{"formula": "Sc2Pt2Ge3", "sg": "Cmcm", "xc": "r²SCAN", "R(450 nm) [%]": 49, "R(550 nm) [%]": 48, "R(633 nm) [%]": 52, "R(650 nm) [%]": 52}
{"formula": "ordered Y3PTe1.5S0.5", "sg": "C2/m", "xc": "r2SCAN+rVV10", "R(450 nm) [%]": 25, "R(550 nm) [%]": 27, "R(633 nm) [%]": 33, "R(650 nm) [%]": 33}
{"formula": "La2ScPt4Ga3", "sg": "P-4m2", "xc": "r²SCAN", "R(450 nm) [%]": 44, "R(550 nm) [%]": 47, "R(633 nm) [%]": 49, "R(650 nm) [%]": 50}
{"formula": "La4IrTeS2", "sg": "P2/m", "xc": "r2SCAN+rVV10", "R(450 nm) [%]": 32, "R(550 nm) [%]": 28, "R(633 nm) [%]": 22, "R(650 nm) [%]": 22}